Computed values

With r2SCAN, we obtain for SrCaI3Br in C2/m (remark: doubtful: it includes the strain energy of another functional's geometry) an enthalpy of mixing ΔH_mix from the P2/m end members SrCaI4 and SrCaBr4 of 0.737 meV atom⁻¹.